| formula | symmetry | system | method | remark | substitution energy E<sub>sub</sub> [eV] |
|---|---|---|---|---|---|
| Ag4Al7 | P1 | Mg substituting for Ag (site 2 of 4), 1 in 12 | r2SCAN | - | -0.1 |
| tetragonal MgY<sub>2</sub>Te<sub>4</sub> | #141 | Cu dopant on a Mg site (Cu<sub>Mg</sub>), 1 out of 4 | HSE06 | doubtful: it includes the strain energy of another functional's geometry | 2.6 |
| monoclinic hafnium germanate | #15 | Ag dopant on a Hf site (Ag<sub>Hf</sub>), 1 out of 4 | PBEsol | doubtful: it relaxed to a cell whose proportions differ from the given one's by over 8% | 13.6 |
| tetragonal tantalum phosphide | #109 | N dopant on a P site (N<sub>P</sub>), 1 out of 18 | MS1 | doubtful: it includes the strain energy of another functional's geometry | 1.3 |
| orthorhombic CaNi<sub>2</sub>O<sub>5</sub> | #59 | Pt dopant on a Ni site (Pt<sub>Ni</sub>), 1 out of 8 | MS-PBEl | doubtful: it includes the strain energy of another functional's geometry | 2.2 |
| trigonal Hf<sub>2</sub>TaNb<sub>3</sub>N<sub>6</sub> | #156 | Zr dopant on a Hf site (Zr<sub>Hf</sub>) (site 1 of 2), 1 out of 8 | HSE06 | - | -0.1 |
| LaPtPdGa2 | Cmme | Ag substituting for Pt, 1 in 6 | MACE-MPA-0 (machine-learned potential) | doubtful | 1.8 |
| orthorhombic Ga<sub>4</sub>NPAs<sub>2</sub> | #25 | O dopant on a N site (O<sub>N</sub>), 1 out of 4 | HSE06 | - | -2.2 |
| tetragonal BaMg<sub>6</sub>Al<sub>2</sub> | #123 | Sn dopant on a Mg site (Sn<sub>Mg</sub>) (12-fold site), 1 out of 48 | LDA | doubtful: it includes the strain energy of another functional's geometry | -0.7 |
| orthorhombic W<sub>2</sub>Si | #70 | Al dopant on a Si site (Al<sub>Si</sub>), 1 out of 12 | r2SCAN | - | 0.8 |
| orthorhombic CrPd<sub>6</sub>Zn | #47 | Au dopant on a Zn site (Au<sub>Zn</sub>), 1 out of 4 | r2SCAN | - | 1.0 |
| TaNb3AsP3 | Cm | N substituting for P (site 5 of 6), 1 in 12 | MACE-MPA-0 (machine-learned potential) | - | 1.7 |